At the r²SCAN level, In2AlPAs2 [P3m1, #156] (at p = 6 GPa) shows a calculated direct gap Eg,dir of 1.304 eV.